Calculated properties

When Cu3Au-type Pt$_{3}$Ti is calculated with EAM (force field) (remark: without LO-TO splitting), the top zone-centre optical mode is 240 cm-1.
We ran PET-OMAD-S (machine-learned potential) on titanium monosilicide in Cmcm, no. 63 (remark: without LO-TO splitting) and found that its top zone-centre optical mode is 456 cm-1.
We ran r²SCAN on In$_{2}$GaAl$_{2}$N$_{5}$ in R3m, no. 160 (-1% uniaxial strain along [1-100]) (remark: without LO-TO splitting) and found that its top zone-centre optical mode is 839 cm-1.
When MgHfRuRh in F-43m is calculated with BEEF-vdW (remark: without LO-TO splitting), the top zone-centre optical mode is 298 cm-1.
We ran r²SCAN on CsKZrF$_{6}$ in P312, no. 149 (-3% biaxial strain in the (10-10) plane) (remark: without LO-TO splitting) and found that its top zone-centre optical mode is 569 cm-1.
When GaB$_{4}$P$_{5}$ in R3m, no. 160 is calculated with GGA-PBEsol (remark: without LO-TO splitting), the top zone-centre optical mode is 778 cm-1.
When Rb$_{2}$H$_{2}$Te in C2/c, no. 15 is calculated with GGA-PBEsol (remark: without LO-TO splitting), the top zone-centre optical mode is 4052 cm-1.
When Lu$_{2}$SiS in R$\bar{3}$m, no. 166 is calculated with BEEF-vdW (remark: without LO-TO splitting), the top zone-centre optical mode is 335 cm-1.
When titanium(IV) oxide in Pna2$_{1}$, no. 33 is calculated with HSE (remark: without LO-TO splitting), the top zone-centre optical mode is 1031 cm-1. When TiO2 (rutile, P42/mnm) is measured, the highest zone-centre phonon is 826 cm⁻¹ (B2g, highest Raman-active mode).
We ran r²SCAN on KNa$_{2}$LaI$_{6}$ in R3, no. 146 (+0.5% biaxial strain in the (0001) plane) (remark: without LO-TO splitting) and found that its top zone-centre optical mode is 148 cm-1.
When Cd$_{2}$Hg$_{2}$ZnS$_{5}$ in R3m, no. 160 (-1.5% biaxial strain in the (0001) plane) is calculated with Stillinger-Weber (force field) (remark: without LO-TO splitting), the top zone-centre optical mode is 446 cm-1.
We ran r²SCAN+D3(BJ) on YSeI in Pmmn, no. 59 (on the lattice of YSI) (remark: without LO-TO splitting) and found that its top zone-centre optical mode is 261 cm-1.